First-principles data

## V_O with added Cl near the a-HfO2/a-In2O3 interface, z = 5.4 Å into amorphous HfO2, with z = 0 at interface 1
HISS results
remark: one site in one model; not checked against measurements
E_bind of Cl (isolated-atom reference, positive = stable against loss of the atom), same charge +1 with and without the atom: 4.85 eV